Relaxed structures from a DFT study of these cases:
- an As vacancy with added F near the interface of pseudomorphic In0.5Ga0.5As on InP(001)
- an As vacancy near the interface of pseudomorphic In0.5Ga0.5As on InP(001)

They can include metastable forms and reference structures, such as a clean host or a free molecule. Learned potentials proposed many of the starting structures, and made any amorphous part.

A periodic cell (As56FGa24In72P40, net moment 1 μB), relaxed in r2SCAN:
193
Lattice="11.8138 0 0 0 11.8138 0 0 0 35.5036" pbc="T T T"
As 4.371 1.564 0.76
As 10.279 1.565 0.757
As 1.532 4.328 0.765
As 7.438 4.33 0.76
As 4.369 7.473 0.757
As 10.28 7.469 0.757
As 1.531 10.239 0.763
As 7.436 10.237 0.762
In 0 0 2.2
Ga 2.953 2.944 2.242
Ga 8.861 2.946 2.235
In 5.899 5.9 2.195
In 11.812 5.901 2.202
Ga 2.953 8.853 2.238
Ga 8.861 8.85 2.232
In 5.903 11.808 2.202
As 1.6 1.453 3.687
As 7.508 1.455 3.675
As 4.306 4.44 3.679
As 10.215 4.435 3.677
As 1.606 7.355 3.677
As 7.504 7.356 3.668
As 4.302 10.349 3.682
As 10.213 10.349 3.668
In 5.911 2.95 5.138
Ga 8.86 5.899 5.148
In 0.002 8.853 5.125
In 5.922 8.864 5.131
In 0.019 2.968 5.152
Ga 2.946 5.888 5.169
Ga 2.95 11.804 5.171
Ga 8.857 11.8 5.151
As 4.318 1.476 6.612
As 10.232 1.46 6.585
As 7.505 4.417 6.615
As 1.575 4.456 6.643
As 4.329 7.379 6.588
As 10.218 7.379 6.569
As 1.591 10.319 6.62
As 7.508 10.332 6.608
In 0.002 0.002 8.094
Ga 8.856 2.896 8.066
Ga 2.951 2.96 8.075
In 5.89 5.89 8.082
Ga 2.989 8.85 8.08
Ga 8.88 8.837 8.099
In 5.912 11.805 8.083
In 11.755 5.959 8.166
As 1.614 1.472 9.545
As 10.23 4.314 9.514
As 1.673 7.382 9.544
As 7.439 7.412 9.52
As 4.32 10.341 9.547
As 7.485 1.47 9.553
As 4.327 4.4 9.556
As 10.212 10.366 9.551
F 10.408 7.263 9.677
Ga 9.066 6.088 10.843
Ga 8.865 0.012 11.019
In 0.009 2.917 11.035
Ga 2.991 5.908 11.015
In 11.75 8.77 10.975
In 5.892 8.865 11.042
Ga 2.957 11.806 11.027
In 5.955 2.986 11.066
As 7.592 4.517 12.411
As 1.57 10.316 12.441
As 4.331 1.475 12.476
As 10.224 1.458 12.507
As 1.587 4.45 12.474
As 4.334 7.361 12.51
As 7.503 10.347 12.492
As 10.233 7.402 12.612
Ga 2.956 2.96 13.92
Ga 8.838 2.986 13.903
Ga 2.946 8.871 13.916
In 5.91 0.006 13.981
In 0.015 5.894 14.024
In 5.96 5.872 13.955
Ga 8.847 8.878 13.992
In 0.018 11.788 13.968
As 1.601 1.506 15.406
As 7.513 1.519 15.41
As 4.317 4.409 15.404
As 10.207 4.388 15.43
As 1.617 7.421 15.428
As 7.489 7.41 15.443
As 4.304 10.311 15.412
As 10.218 10.329 15.443
Ga 2.954 0.006 16.846
Ga 8.861 0.022 16.86
In 0.002 2.945 16.922
In 5.905 2.956 16.913
Ga 2.969 5.911 16.852
Ga 8.863 5.909 16.859
In 0.003 8.86 16.927
In 5.892 8.864 16.93
As 4.365 1.381 18.336
As 1.546 4.531 18.331
As 7.445 4.53 18.34
As 10.274 7.286 18.345
As 1.544 10.443 18.339
As 7.446 10.444 18.336
As 10.273 1.385 18.353
As 4.362 7.287 18.354
In 5.906 0.004 19.949
In 2.953 2.957 19.898
In 8.857 2.962 19.907
In 0.005 5.906 19.947
In 2.948 8.866 19.906
In 8.858 8.867 19.898
In 0.001 0 19.954
In 5.91 5.908 19.955
P 1.47 1.504 21.4
P 7.374 1.503 21.401
P 4.435 4.409 21.401
P 10.344 4.413 21.402
P 1.467 7.408 21.402
P 7.378 7.412 21.401
P 4.436 10.319 21.401
P 10.341 10.316 21.401
In 2.951 0.003 22.861
In 8.857 0.002 22.86
In 5.903 2.955 22.903
In 11.812 2.955 22.902
In 2.951 5.908 22.861
In 8.86 5.911 22.862
In 5.904 8.863 22.901
In 11.809 8.861 22.903
P 4.421 1.47 24.355
P 10.329 1.47 24.353
P 1.48 4.44 24.354
P 7.387 4.44 24.352
P 4.422 7.377 24.353
P 10.328 7.377 24.357
P 1.48 10.346 24.352
P 7.387 10.347 24.354
In 5.903 0 25.832
In 11.81 0 25.831
In 2.949 2.954 25.832
In 8.857 2.954 25.83
In 5.903 5.907 25.831
In 11.81 5.906 25.833
In 2.949 8.861 25.83
In 8.855 8.861 25.833
P 1.471 1.476 27.304
P 7.379 1.476 27.303
P 4.428 4.43 27.303
P 10.335 4.429 27.304
P 1.472 7.383 27.304
P 7.378 7.383 27.304
P 4.428 10.336 27.303
P 10.335 10.337 27.304
In 5.902 2.952 28.781
In 11.809 2.951 28.781
In 2.949 5.905 28.782
In 8.855 5.905 28.782
In 5.902 8.858 28.781
In 11.809 8.859 28.781
In 2.948 11.812 28.782
In 8.856 11.812 28.782
P 4.42 1.482 30.253
P 10.327 1.482 30.254
P 1.479 4.419 30.253
P 7.385 4.419 30.254
P 4.42 7.389 30.254
P 10.327 7.389 30.253
P 1.478 10.326 30.254
P 7.386 10.326 30.253
In 5.902 5.903 31.711
In 11.809 5.904 31.71
In 5.902 11.81 31.71
In 11.809 11.81 31.711
In 2.949 2.949 31.752
In 8.856 2.949 31.753
In 2.949 8.856 31.753
In 8.856 8.857 31.752
P 1.467 1.448 33.206
P 7.374 1.448 33.206
P 4.433 4.449 33.206
P 10.34 4.449 33.205
P 1.467 7.355 33.206
P 7.374 7.355 33.205
P 4.433 10.356 33.205
P 10.34 10.356 33.206
In 5.904 2.948 34.66
In 11.812 2.95 34.659
In 2.948 5.9 34.713
In 8.857 5.901 34.711
In 5.904 8.856 34.658
In 11.812 8.857 34.66
In 2.95 11.808 34.713
In 8.856 11.807 34.713

A periodic cell (As56FGa24In72P40, net moment 1 μB), relaxed in r2SCAN:
193
Lattice="11.8138 0 0 0 11.8138 0 0 0 35.5036" pbc="T T T"
As 4.369 1.578 0.756
As 10.277 1.578 0.759
As 1.528 4.344 0.755
As 7.433 4.346 0.759
As 4.369 7.485 0.76
As 10.273 7.489 0.755
As 7.436 10.25 0.753
As 1.527 10.252 0.759
In 5.903 0.006 2.188
In 11.808 0.008 2.2
Ga 2.948 2.962 2.228
Ga 8.855 2.964 2.231
In 5.902 5.917 2.2
In 11.807 5.918 2.187
Ga 2.947 8.869 2.232
Ga 8.853 8.871 2.232
As 1.598 1.471 3.675
As 7.503 1.464 3.668
As 4.295 4.457 3.675
As 10.205 4.465 3.669
As 1.589 7.376 3.672
As 7.502 7.381 3.678
As 4.303 10.364 3.671
As 10.202 10.365 3.678
Ga 2.955 0.01 5.146
In 5.897 2.954 5.115
In 11.81 2.975 5.117
Ga 2.939 5.917 5.148
In 5.9 8.874 5.133
In 11.799 8.866 5.128
Ga 8.851 0.013 5.156
Ga 8.858 5.925 5.152
As 4.313 1.487 6.607
As 10.22 1.504 6.591
As 1.58 4.442 6.607
As 7.489 4.433 6.581
As 4.301 7.393 6.596
As 10.211 7.401 6.617
As 1.588 10.346 6.587
As 7.492 10.347 6.612
In 0.009 0.027 8.047
In 5.886 5.894 8.049
In 5.906 0.012 8.084
Ga 2.946 2.964 8.062
Ga 8.86 2.981 8.051
In 11.806 5.922 8.084
Ga 2.933 8.865 8.057
Ga 8.847 8.876 8.097
As 1.586 1.502 9.53
As 7.496 1.523 9.526
As 4.296 4.433 9.533
As 10.204 4.445 9.544
As 1.579 7.41 9.549
As 7.446 7.373 9.516
As 4.282 10.348 9.525
As 10.241 10.387 9.512
Ga 2.925 0.004 10.988
Ga 8.88 0.074 10.981
In 5.904 2.981 11.01
In 11.811 2.976 11.004
Ga 2.941 5.917 10.991
Ga 8.849 5.945 11.005
In 5.847 8.859 11.003
In 11.766 8.872 11.02
F 8.649 9.045 11.232
As 7.547 10.326 12.445
As 4.312 1.466 12.451
As 10.241 1.493 12.486
As 1.602 4.437 12.473
As 7.498 4.455 12.478
As 10.255 7.34 12.527
As 4.297 7.362 12.489
As 1.577 10.348 12.471
Ga 2.957 2.951 13.921
Ga 8.867 2.971 13.914
Ga 2.932 8.854 13.915
In 0.001 -0.001 13.971
In 5.85 0.031 14.009
In 0.023 5.876 13.998
In 5.911 5.912 13.974
Ga 8.887 8.845 13.989
As 1.605 1.503 15.411
As 7.529 1.497 15.403
As 4.313 4.395 15.41
As 10.218 4.386 15.432
As 1.609 7.403 15.428
As 7.505 7.4 15.442
As 4.293 10.284 15.421
As 10.237 10.312 15.445
Ga 2.949 0 16.851
In 0.006 2.94 16.928
In 5.905 2.943 16.912
Ga 2.965 5.9 16.852
Ga 8.866 5.891 16.859
In 0.015 8.848 16.934
In 5.906 8.852 16.931
Ga 8.871 11.81 16.86
As 4.368 1.369 18.336
As 10.278 1.37 18.35
As 1.548 4.525 18.337
As 7.454 4.511 18.339
As 4.368 7.273 18.348
As 10.273 7.276 18.343
As 1.552 10.431 18.347
As 7.451 10.435 18.34
In 2.957 2.949 19.897
In 8.866 2.945 19.906
In 0.005 5.9 19.948
In 5.913 5.894 19.948
In 2.961 8.853 19.905
In 8.862 8.855 19.898
In 5.91 11.809 19.949
In 0.004 11.804 19.954
P 1.475 1.495 21.398
P 7.379 1.494 21.402
P 4.44 4.4 21.399
P 10.348 4.403 21.401
P 1.472 7.401 21.4
P 7.38 7.399 21.397
P 4.442 10.31 21.401
P 10.345 10.306 21.401
In 0.004 2.949 22.9
In 5.909 2.949 22.902
In 2.957 5.902 22.858
In 8.864 5.903 22.859
In 0.002 8.854 22.901
In 5.911 8.854 22.899
In 2.957 11.81 22.859
In 8.863 11.808 22.86
P 4.425 1.466 24.353
P 10.333 1.466 24.351
P 1.485 4.435 24.351
P 7.391 4.436 24.351
P 4.426 7.373 24.351
P 10.332 7.372 24.353
P 1.484 10.342 24.351
P 7.391 10.341 24.352
In 2.955 2.951 25.83
In 8.862 2.952 25.828
In 0.002 5.904 25.83
In 5.908 5.905 25.83
In 2.955 8.858 25.828
In 8.862 8.858 25.831
In 0.002 11.812 25.83
In 5.909 11.811 25.829
P 1.475 1.476 27.301
P 7.382 1.476 27.3
P 4.432 4.43 27.301
P 10.338 4.43 27.301
P 1.475 7.383 27.301
P 7.382 7.383 27.302
P 4.431 10.337 27.301
P 10.339 10.337 27.302
In 2.954 0.001 28.779
In 8.86 0.001 28.779
In 0 2.954 28.779
In 5.907 2.953 28.778
In 2.953 5.907 28.779
In 8.861 5.907 28.78
In 0 8.861 28.779
In 5.907 8.861 28.779
P 4.423 1.487 30.251
P 10.329 1.488 30.251
P 1.48 4.425 30.251
P 7.388 4.424 30.25
P 4.422 7.394 30.251
P 10.33 7.394 30.251
P 1.481 10.331 30.25
P 7.387 10.332 30.251
In -0.001 0.004 31.706
In 5.905 0.003 31.709
In 2.952 2.957 31.749
In 8.859 2.957 31.749
In 5.905 5.91 31.706
In 11.812 5.91 31.709
In 2.952 8.864 31.749
In 8.859 8.864 31.749
P 1.467 1.458 33.202
P 7.374 1.459 33.203
P 4.433 4.459 33.202
P 10.339 4.459 33.203
P 1.467 7.366 33.203
P 7.373 7.364 33.201
P 4.432 10.366 33.203
P 10.34 10.367 33.201
In 2.949 0.006 34.709
In 8.859 0.007 34.709
In 5.904 2.961 34.656
In 11.81 2.958 34.656
In 2.951 5.913 34.709
In 8.855 5.913 34.709
In 5.902 8.864 34.655
In 11.81 8.868 34.656

A periodic cell (As56FGa24In72P40, net moment 1 μB), relaxed in r2SCAN:
193
Lattice="11.8138 0 0 0 11.8138 0 0 0 35.5036" pbc="T T T"
As 10.286 1.579 0.749
As 7.442 4.346 0.749
As 4.379 7.485 0.748
As 10.283 7.486 0.75
As 7.444 10.25 0.749
As 1.537 10.251 0.749
As 4.377 1.579 0.75
As 1.537 4.343 0.75
In 0.004 0.008 2.189
In 5.909 0.005 2.186
Ga 2.957 2.961 2.227
Ga 8.866 2.965 2.221
In 0 5.913 2.186
In 5.905 5.911 2.19
Ga 2.96 8.869 2.222
Ga 8.865 8.87 2.226
As 1.607 1.466 3.669
As 7.513 1.468 3.657
As 4.305 4.454 3.675
As 10.217 4.454 3.669
As 1.608 7.371 3.657
As 7.511 7.371 3.663
As 4.306 10.365 3.669
As 10.217 10.365 3.669
Ga 8.865 0.022 5.144
In 0.007 2.961 5.127
In 5.911 2.952 5.12
Ga 8.861 5.915 5.147
In 0.016 8.868 5.112
In 5.909 8.864 5.117
Ga 2.957 0.011 5.157
Ga 2.945 5.916 5.153
As 4.325 1.484 6.607
As 10.229 1.491 6.602
As 1.586 4.438 6.609
As 7.506 4.421 6.588
As 4.311 7.396 6.59
As 10.247 7.387 6.576
As 1.593 10.343 6.6
As 7.496 10.357 6.575
In 5.901 5.901 8.045
Ga 8.879 8.881 8.009
In 0.003 0.009 8.081
Ga 2.959 2.965 8.072
Ga 8.892 2.987 8.086
In 11.769 5.875 8.101
Ga 2.964 8.877 8.076
In 5.896 11.794 8.09
As 7.502 7.424 9.419
As 1.594 1.496 9.537
As 7.511 1.48 9.505
As 4.317 4.438 9.541
As 1.585 7.383 9.501
As 10.215 10.335 9.524
As 10.138 4.491 9.597
As 4.328 10.31 9.566
Ga 2.958 0 10.996
Ga 8.861 0.021 10.997
In 5.906 2.924 10.997
In 11.779 2.988 10.98
Ga 2.921 5.918 11
In 0.023 8.872 10.992
In 5.971 8.787 11.068
Ga 8.673 6.088 11.177
F 7.322 7.287 12.378
As 4.312 1.462 12.469
As 10.254 1.457 12.461
As 7.496 4.335 12.495
As 1.582 4.425 12.458
As 4.245 7.379 12.466
As 10.302 7.399 12.493
As 1.585 10.365 12.466
As 7.505 10.393 12.461
Ga 8.877 2.903 13.929
Ga 2.97 2.971 13.922
In 5.986 5.983 13.885
Ga 8.837 8.834 13.889
Ga 2.924 8.861 13.915
In 5.914 0.012 13.969
In 0.028 5.896 13.981
In 0.001 11.81 13.983
As 1.613 1.511 15.4
As 7.512 1.496 15.43
As 4.34 4.448 15.36
As 10.213 4.398 15.401
As 1.601 7.416 15.427
As 4.311 10.301 15.394
As 10.201 10.306 15.4
As 7.528 7.417 15.456
Ga 2.966 0.001 16.835
Ga 2.975 5.898 16.832
In 0.008 2.958 16.904
In 5.895 2.981 16.886
Ga 8.871 5.907 16.864
In 5.911 8.864 16.922
In 11.804 8.874 16.91
Ga 8.874 11.806 16.853
As 4.379 1.385 18.317
As 10.284 1.382 18.33
As 1.553 4.531 18.323
As 7.452 4.522 18.332
As 4.369 7.284 18.331
As 10.289 7.285 18.341
As 1.55 10.439 18.323
As 7.454 10.439 18.34
In 0.011 0.003 19.938
In 5.914 0.011 19.939
In 2.962 2.953 19.884
In 8.868 2.953 19.893
In 0.018 5.907 19.944
In 5.916 5.909 19.939
In 2.959 8.863 19.889
In 8.867 8.859 19.895
P 1.48 1.503 21.389
P 7.385 1.503 21.394
P 4.444 4.408 21.387
P 10.353 4.41 21.389
P 1.482 7.41 21.394
P 7.384 7.407 21.393
P 4.444 10.32 21.386
P 10.353 10.317 21.389
In 2.962 0.003 22.85
In 8.869 0.001 22.85
In 0.009 2.956 22.89
In 5.914 2.958 22.892
In 2.964 5.908 22.851
In 8.87 5.908 22.851
In 0.008 8.864 22.891
In 5.913 8.865 22.889
P 4.431 1.472 24.343
P 10.339 1.472 24.343
P 1.49 4.441 24.343
P 7.397 4.442 24.344
P 4.433 7.38 24.343
P 10.338 7.379 24.343
P 1.49 10.349 24.343
P 7.396 10.348 24.342
In 0.007 0.004 25.821
In 5.914 0.003 25.82
In 2.96 2.957 25.82
In 8.868 2.956 25.82
In 0.007 5.91 25.82
In 5.915 5.911 25.821
In 2.961 8.864 25.82
In 8.867 8.864 25.82
P 1.482 1.481 27.294
P 7.388 1.481 27.293
P 4.438 4.435 27.293
P 10.345 4.435 27.293
P 1.482 7.388 27.293
P 7.389 7.388 27.294
P 4.438 10.342 27.293
P 10.345 10.342 27.293
In 2.96 0.004 28.771
In 8.866 0.005 28.771
In 0.006 2.958 28.77
In 5.913 2.958 28.769
In 2.959 5.911 28.771
In 8.867 5.911 28.771
In 0.006 8.865 28.769
In 5.913 8.865 28.77
P 4.43 1.49 30.243
P 10.336 1.491 30.243
P 1.488 4.428 30.243
P 7.395 4.427 30.243
P 4.429 7.397 30.243
P 10.337 7.397 30.243
P 1.488 10.334 30.243
P 7.395 10.335 30.243
In 0.005 0.005 31.699
In 5.912 0.006 31.7
In 2.959 2.959 31.741
In 8.865 2.959 31.741
In 0.005 5.913 31.7
In 5.911 5.912 31.698
In 2.958 8.866 31.741
In 8.866 8.867 31.74
P 1.476 1.459 33.194
P 7.382 1.459 33.195
P 4.441 4.46 33.195
P 10.347 4.461 33.196
P 1.475 7.366 33.195
P 7.382 7.366 33.192
P 4.441 10.367 33.196
P 10.348 10.367 33.195
In 0.005 2.96 34.646
In 5.911 2.96 34.648
In 0.005 8.867 34.648
In 5.913 8.866 34.646
In 2.958 0.008 34.701
In 8.865 0.007 34.702
In 2.958 5.913 34.702
In 8.863 5.915 34.701

A periodic cell (As56FGa24In72P40, net moment 1 μB), relaxed in r2SCAN:
193
Lattice="11.8138 0 0 0 11.8138 0 0 0 35.5036" pbc="T T T"
As 4.368 1.565 0.75
As 10.277 1.562 0.749
As 7.433 4.329 0.749
As 4.368 7.47 0.749
As 10.275 7.472 0.749
As 1.526 10.237 0.749
As 7.435 10.235 0.75
As 1.528 4.329 0.75
Ga 2.948 2.947 2.227
Ga 8.853 2.943 2.221
In 5.901 5.9 2.188
In 11.81 5.903 2.186
Ga 2.945 8.852 2.222
Ga 8.854 8.852 2.226
In 0 11.811 2.19
In 5.905 11.809 2.186
As 1.601 1.454 3.675
As 7.502 1.454 3.668
As 4.299 4.442 3.669
As 10.206 4.439 3.657
As 1.599 7.357 3.669
As 7.503 7.356 3.669
As 4.297 10.351 3.657
As 10.208 10.35 3.663
In 5.899 2.948 5.127
In 11.808 2.956 5.12
Ga 8.854 5.886 5.144
In 5.89 8.853 5.112
In 11.81 8.858 5.117
Ga 8.858 11.807 5.147
Ga 2.949 5.897 5.157
Ga 2.96 11.806 5.153
As 4.32 1.47 6.609
As 10.214 1.486 6.588
As 1.581 4.424 6.607
As 7.49 4.417 6.602
As 4.313 7.379 6.6
As 10.224 7.365 6.575
As 1.595 10.325 6.59
As 7.473 10.335 6.576
In 0.005 0.007 8.046
Ga 8.841 8.84 8.009
In 5.951 0.033 8.101
Ga 2.947 2.943 8.072
Ga 8.827 2.921 8.086
In 0.01 5.928 8.09
In 5.903 5.899 8.081
Ga 2.942 8.845 8.076
As 10.217 10.297 9.419
As 1.589 1.47 9.541
As 4.313 4.412 9.536
As 10.209 4.428 9.505
As 7.505 7.387 9.524
As 4.322 10.338 9.501
As 7.582 1.417 9.597
As 1.577 7.412 9.567
In 5.941 2.921 10.98
In 0 2.984 10.997
Ga 2.949 5.908 10.996
Ga 8.859 5.888 10.997
In 5.884 8.85 10.992
Ga 2.986 11.804 10.999
In 11.749 8.937 11.069
Ga 9.047 11.634 11.177
F 10.4 10.438 12.377
As 4.325 1.483 12.458
As 10.224 1.574 12.495
As 1.595 4.446 12.469
As 7.466 4.451 12.461
As 10.215 7.329 12.461
As 4.322 7.356 12.466
As 1.662 10.344 12.466
As 7.419 10.322 12.493
Ga 2.937 2.936 13.922
Ga 8.843 3.005 13.929
Ga 2.983 8.861 13.915
Ga 8.883 8.887 13.889
In 11.734 11.74 13.885
In 5.88 0.011 13.981
In 5.905 5.911 13.983
In 11.807 5.896 13.969
As 1.567 1.46 15.361
As 7.508 1.51 15.401
As 4.294 4.396 15.4
As 10.209 4.412 15.43
As 1.596 7.42 15.394
As 7.52 7.415 15.401
As 4.307 10.305 15.427
As 10.193 10.304 15.455
Ga 2.933 0.009 16.831
Ga 2.941 5.907 16.834
Ga 8.85 0.001 16.864
In 0.012 2.927 16.886
In 5.899 2.949 16.904
Ga 8.847 5.915 16.853
In 5.917 8.848 16.91
In 11.81 8.857 16.922
As 4.354 1.376 18.323
As 10.269 1.385 18.332
As 1.529 4.523 18.317
As 7.437 4.525 18.33
As 4.357 7.282 18.323
As 10.267 7.282 18.34
As 1.538 10.438 18.331
As 7.432 10.437 18.341
In 5.889 0 19.944
In 2.945 2.954 19.884
In 8.853 2.954 19.892
In 5.896 5.904 19.938
In 11.807 5.896 19.939
In 2.948 8.858 19.889
In 8.854 8.862 19.894
In 11.805 11.812 19.939
P 1.463 1.499 21.387
P 7.368 1.498 21.389
P 4.427 4.404 21.389
P 10.335 4.404 21.394
P 1.463 7.401 21.386
P 7.367 7.404 21.388
P 4.425 10.311 21.394
P 10.337 10.314 21.393
In 2.945 5.904 22.849
In 8.851 5.906 22.85
In 11.806 2.949 22.892
In 5.898 2.951 22.89
In 5.899 8.857 22.891
In 11.807 8.855 22.889
In 2.942 11.812 22.851
In 8.851 11.812 22.85
P 4.416 1.466 24.342
P 10.323 1.465 24.344
P 1.475 4.435 24.343
P 7.381 4.435 24.342
P 4.416 7.372 24.343
P 10.323 7.373 24.342
P 1.474 10.341 24.343
P 7.382 10.341 24.343
In 2.945 2.95 25.82
In 8.852 2.95 25.82
In 5.898 5.903 25.821
In 11.805 5.903 25.82
In 2.945 8.857 25.82
In 8.853 8.857 25.82
In 5.898 11.81 25.82
In 11.805 11.809 25.821
P 1.468 1.472 27.293
P 7.374 1.472 27.293
P 4.424 4.426 27.294
P 10.331 4.426 27.293
P 1.468 7.379 27.293
P 7.375 7.379 27.293
P 4.424 10.333 27.293
P 10.331 10.333 27.294
In 5.899 2.949 28.77
In 11.806 2.949 28.769
In 2.945 5.902 28.771
In 8.853 5.902 28.771
In 5.899 8.856 28.769
In 11.806 8.855 28.77
In 2.946 11.809 28.771
In 8.852 11.809 28.771
P 4.418 1.479 30.243
P 10.324 1.48 30.243
P 1.475 4.417 30.243
P 7.382 4.417 30.243
P 4.417 7.387 30.243
P 10.324 7.386 30.243
P 1.476 10.323 30.243
P 7.382 10.324 30.243
In 2.946 2.947 31.74
In 8.853 2.948 31.741
In 5.9 5.902 31.699
In 11.807 5.901 31.699
In 2.946 8.855 31.741
In 8.853 8.854 31.74
In 5.9 11.808 31.7
In 11.807 11.809 31.698
P 1.464 1.447 33.195
P 7.371 1.446 33.196
P 4.429 4.448 33.194
P 10.337 4.448 33.195
P 1.464 7.354 33.195
P 7.371 7.354 33.195
P 4.43 10.355 33.195
P 10.336 10.355 33.193
In 5.9 2.947 34.647
In 11.807 2.948 34.648
In 5.901 8.854 34.648
In 11.806 8.855 34.646
In 2.947 5.9 34.701
In 8.854 5.901 34.702
In 2.948 11.808 34.702
In 8.855 11.806 34.701

A periodic cell (As56FGa24In72P40, charge +1), relaxed in r2SCAN:
193
Lattice="11.8138 0 0 0 11.8138 0 0 0 35.5036" pbc="T T T"
As 10.268 1.533 0.733
As 7.422 4.309 0.749
As 4.349 7.459 0.748
As 1.512 10.226 0.746
As 4.359 1.556 0.758
As 1.52 4.319 0.756
As 10.265 7.455 0.752
As 7.42 10.223 0.753
Ga 2.937 2.937 2.227
Ga 8.841 2.899 2.191
In 5.876 5.878 2.167
In 11.8 5.891 2.183
Ga 2.921 8.839 2.21
Ga 8.834 8.828 2.212
In 5.89 11.795 2.184
In 11.804 11.8 2.181
As 10.202 4.378 3.623
As 1.584 1.443 3.682
As 7.497 1.431 3.676
As 4.286 4.431 3.678
As 7.476 7.33 3.655
As 1.58 7.354 3.68
As 4.26 10.346 3.653
As 10.194 10.33 3.653
In 5.886 2.924 5.112
In 11.8 2.938 5.128
Ga 8.819 5.796 5.056
Ga 2.932 5.894 5.148
In 5.841 8.83 5.067
In 11.782 8.854 5.114
Ga 8.86 11.775 5.129
Ga 2.93 11.797 5.155
As 10.207 7.238 6.474
As 4.308 1.462 6.611
As 10.204 1.452 6.613
As 1.577 4.424 6.616
As 7.472 4.398 6.599
As 4.292 7.377 6.608
As 1.556 10.321 6.623
As 7.424 10.319 6.554
Ga 8.579 8.524 7.727
In 0.157 0.184 8.061
Ga 8.849 2.943 8.065
Ga 3.001 2.998 8.066
In 5.885 5.89 8.066
In 11.79 5.893 8.089
Ga 2.939 8.86 8.073
In 5.881 11.795 8.097
F 9.967 9.57 8.651
As 7.476 1.489 9.542
As 10.213 4.402 9.544
As 1.57 7.401 9.542
As 1.696 1.582 9.599
As 4.32 4.454 9.561
As 7.47 7.363 9.554
As 4.289 10.327 9.554
As 10.627 10.771 9.982
Ga 2.998 0.029 11.037
In 0.025 2.996 11.049
In 5.91 2.983 11.037
Ga 2.953 5.931 11.012
Ga 8.881 5.896 10.995
In 5.898 8.883 11.025
Ga 8.775 0.125 11.133
In 0.149 8.833 11.209
As 4.346 1.489 12.51
As 10.268 1.505 12.535
As 1.605 4.481 12.506
As 7.516 4.464 12.489
As 4.335 7.379 12.49
As 10.218 7.377 12.487
As 7.484 10.357 12.506
As 1.686 10.407 12.584
Ga 2.968 2.977 13.942
Ga 8.872 8.876 13.944
In 0.025 0.018 14.048
In 5.914 0.018 14.021
Ga 8.875 2.997 13.964
In 0.009 5.932 14.009
In 5.922 5.918 13.997
Ga 3.024 8.871 13.986
As 1.626 1.54 15.445
As 7.529 1.528 15.43
As 4.323 4.413 15.429
As 10.232 4.424 15.445
As 1.621 7.436 15.432
As 7.52 7.431 15.426
As 10.223 10.311 15.434
As 4.345 10.321 15.471
Ga 2.968 0.017 16.876
Ga 8.876 0.016 16.866
In 5.922 2.968 16.939
Ga 2.967 5.92 16.862
Ga 8.87 5.928 16.868
In 0.018 8.872 16.946
In 0.017 2.973 16.953
In 5.941 8.868 16.965
As 10.285 1.388 18.349
As 7.462 4.546 18.347
As 4.376 7.291 18.35
As 4.381 1.39 18.352
As 1.561 4.55 18.355
As 10.284 7.295 18.351
As 1.555 10.454 18.352
As 7.476 10.456 18.36
In 2.965 2.963 19.913
In 8.868 2.963 19.909
In 2.962 8.868 19.91
In 8.876 8.869 19.918
In 0.008 0.01 19.964
In 5.917 0.009 19.964
In 0.008 5.916 19.963
In 5.914 5.913 19.962
P 1.479 1.509 21.404
P 7.386 1.509 21.405
P 4.446 4.413 21.407
P 10.351 4.413 21.404
P 1.478 7.416 21.405
P 7.385 7.414 21.403
P 4.445 10.32 21.404
P 10.356 10.322 21.41
In 2.958 0.003 22.865
In 8.864 0.004 22.866
In 0.004 2.957 22.907
In 5.912 2.956 22.909
In 2.957 5.911 22.865
In 8.864 5.91 22.865
In 0.007 8.864 22.91
In 5.911 8.863 22.906
P 4.428 1.47 24.354
P 10.335 1.471 24.354
P 1.486 4.441 24.354
P 7.393 4.441 24.355
P 4.428 7.378 24.354
P 10.334 7.377 24.354
P 1.488 10.348 24.356
P 7.393 10.347 24.354
In 2.952 2.952 25.831
In 8.86 2.951 25.831
In 5.905 5.905 25.831
In 11.813 5.905 25.832
In 2.953 8.858 25.831
In 8.859 8.858 25.83
In -0.001 11.812 25.831
In 5.906 11.811 25.832
P 1.473 1.474 27.301
P 7.381 1.473 27.302
P 4.43 4.427 27.302
P 10.337 4.426 27.301
P 1.474 7.381 27.302
P 7.38 7.38 27.301
P 4.43 10.334 27.302
P 10.337 10.334 27.301
In 5.901 2.946 28.775
In 11.807 2.946 28.775
In 2.947 5.9 28.777
In 8.853 5.898 28.774
In 5.9 8.852 28.775
In 11.808 8.853 28.775
In 2.947 11.806 28.775
In 8.854 11.806 28.777
P 4.417 1.476 30.248
P 10.325 1.476 30.25
P 1.475 4.414 30.249
P 7.383 4.413 30.25
P 10.324 7.381 30.246
P 1.476 10.321 30.25
P 7.382 10.319 30.248
P 4.417 7.383 30.25
In 2.942 2.94 31.74
In 8.849 2.939 31.742
In 5.896 5.894 31.7
In 11.801 5.894 31.698
In 2.942 8.848 31.742
In 8.847 8.842 31.737
In 5.895 11.8 31.698
In 11.804 11.802 31.701
P 1.461 1.44 33.201
P 7.364 1.437 33.198
P 4.424 4.439 33.198
P 10.332 4.439 33.199
P 1.456 7.346 33.198
P 7.365 7.344 33.202
P 4.425 10.348 33.2
P 10.33 10.341 33.191
In 5.888 2.934 34.641
In 11.801 2.938 34.645
In 5.888 8.841 34.645
In 11.794 8.842 34.642
In 2.934 5.887 34.693
In 8.844 5.884 34.698
In 2.941 11.799 34.7
In 8.841 11.783 34.687
